Calculations on CoNiGeAs (Pmn2₁) with r2SCAN yield a shear modulus G of 77 GPa and a modulus of elasticity of 198 GPa. With the study of adsorption in BEEF-vdW (on RPBE's structures), we obtain for a (102)-oriented AuAs surface (P4₂/mmc) (slab: large) a Bayesian error estimate for the COOH adsorption energy (BEEF-vdW) of 0.20 eV, a Bayesian error estimate for the HCOO adsorption energy (BEEF-vdW) of 0.24 eV and a BEEF-vdW ensemble uncertainty in the adsorption energy difference between COOH and HCOO of 0.23 eV.